| Formula | Space group | System | Theory | Remark | Result |
|---|---|---|---|---|---|
| Mn4Co3Fe | Im-3m | - | r2SCAN+rVV10 | doubtful | magnetic moment 1.89 μB/atom |
| RbInF2Cl2 | P4/mmm | - | DFT (PBEsol) | without LO-TO splitting | highest zone-center phonon 484 cm-1 |
| Hf2PtSe3STe2 | Cm | +3% biaxial strain in the (001) plane, other dimensions held | SevenNet-l3i5+D3(BJ) (machine-learned potential) | - | energy relative to the unstrained cell 14.01 meV/atom; mean in-plane stress, positive in tension 2.903 GPa |
| ScHfNbO6 | P-31c | - | DFT (r2SCAN) | - | hole mass (harmonic mean over directions) 1.154 m_e |
| Na2BiH | I4mm | - | M06-HF | - | calculated smallest direct gap 5.281 eV |
| MgPd2Zr | P63/mmc | - | optB86b-vdW | - | volume 17.8 Å³/atom |
| ZnNbTi | Imm2 | - | HISS | - | calculated band gap 0.00 eV |
| Na3H2F | P-3m1 | - | DFT (PBEsol) | - | elastic constant C13 14.87 GPa; elastic constant C33 61.88 GPa; elastic constant C44 22.41 GPa; Poisson's ratio (Hill average) 0.197; longitudinal speed of sound in a polycrystal 5.726 km/s; transverse speed of sound in a polycrystal 3.518 km/s |
| Ga4LaBa | P6/mmm | - | HSE12s | - | calculated band gap 0.00 eV |
| CuSb2 | Pnnm | - | revTPSS | - | formation energy 0.07 eV/atom |
| In6P4SbAs | Cm | - | hybrid DFT (HSE06) | - | calculated smallest direct gap 0.401 eV |
| Mg2BaO3 | Immm | (100)-plane biaxial strain: +0.8% | rigid-ion Morse (force field) | - | volume 13.4 Å³/atom |
| PbAuNi2 | Fm-3m | - | PET-OMAD-S (machine-learned potential) | without LO-TO splitting | highest zone-center phonon 180 cm-1 |
| Mg2CoZn2Cu | C2/m | - | hybrid DFT (HSE06) | - | bulk modulus 92 GPa |
| Pb6SiO8 | F-43m | - | MS1 | doubtful: it includes the strain energy of another functional's geometry | formation energy -1.44 eV/atom |
| AgW2 | Fmmm | - | DFT (r2SCAN) | - | density of states within about 0.2 eV of the Fermi level 0.663 states/eV per atom; mean Fermi velocity 5.336 10⁵ m/s |
| NbTaRu2N4 | P3m1 | with the lattice vectors of Ti2TaNbN4 | DFT (r2SCAN) | - | density of states within about 0.2 eV of the Fermi level 0.479 states/eV per atom |
| BiCdSbF8 | Cm | - | r2SCAN+D3(BJ) | doubtful | hole mass (harmonic mean over directions) 2.247 m_e |
| TiKF5 | Immm | - | DFT-LDA | - | volume 16.8 Å³/atom |
| Zn2Hg2CdSe5 | I-4m2 | (001)-plane biaxial strain: -2% | Stillinger-Weber (force field) | - | lowest optical phonon at the zone centre (negative if imaginary) 40.16 cm⁻¹ |
| In2AgLiSe3Te | P1 | - | DFT (PBEsol) | - | volume 27.9 Å³/atom |
| Hg2Cd3S4Te | Imm2 | (100)-plane biaxial strain: +1.5% | DFT (r2SCAN) | - | lowest optical phonon at the zone centre (negative if imaginary) 14.54 cm⁻¹ |
| SnSi3 | P-3m1 | +1.5% [0001] uniaxial strain | hybrid DFT (HSE06) | - | calculated band gap 0.38 eV |
| CsNbO3 | R3m | on the lattice of TlNbO3 | DFT (PBEsol) | - | lowest optical phonon at the zone centre (negative if imaginary) 173.0 cm⁻¹ |
| TaLaAsO | P4/nmm | with the lattice vectors of LaTaPO | DFT (PBEsol) | - | calculated band gap 0.00 eV |
| AuPtCuMn | Pmmm | with the lattice vectors of MnIrPtAu | OFR2 | - | density of states within about 0.4 eV of the Fermi level 0.307 states/eV per atom; largest spin moment on one atom 4.079 μB |
| Li2ThSr2S5 | C2/m | - | HISS+SOC | - | calculated band gap 2.78 eV |
| Ga2ZnZr | P4/mmm | - | hybrid DFT (HSE06) | - | elastic Debye temperature 406.9 K |
| ZnSr2N2 | C2/m | - | DFT (PBEsol) | without LO-TO splitting | highest zone-center phonon 567 cm-1 |
| AgBa2PO6 | I4/m | - | DFT (PBEsol) | doubtful: the cell is unstable against strain in DFT | elastic constant C11 224.8 GPa; elastic constant C12 70.14 GPa; elastic constant C13 93.37 GPa; elastic constant C33 126.3 GPa; elastic constant C44 -18.23 GPa |
| ZrAg3KSe4 | P-43m | +0.8% [110] uniaxial strain | DFT (PBEsol) | - | lowest optical phonon at the zone centre (negative if imaginary) 41.57 cm⁻¹ |
| CdHgZnS3 | Imm2 | - | DFT (PBEsol) | - | transverse speed of sound in a polycrystal 1.907 km/s; elastic Debye temperature 224.9 K |